With GGA-PBEsol, we obtain for tetragonal Fe<sub>3</sub>Pd<sub>5</sub> [P4/mmm] an electronic DOS in a window of about ±0.2 eV centered on the Fermi energy of 0.685 states/eV per atom, a spin polarisation in the vicinity of the Fermi level of -53.54 %, a Hill-averaged shear modulus G<sub>H</sub> of 82.32 GPa, a modulus of elasticity (Hill average) of 216.6 GPa, a single-crystal elastic constant C11 of 335.5 GPa and a single-crystal elastic constant C12 of 89.96 GPa.